{"compound": "hexagonal ordered NbW₀.₅Mo₀.₅S₄", "space_group": "No. 187", "system": "+0.5% [11-20] uniaxial strain", "method": "GFN1-xTB (tight binding)", "remark": "doubtful: it relaxed to a cell whose proportions differ from the given one's by over 8%", "calculated band gap [eV]": 0.0}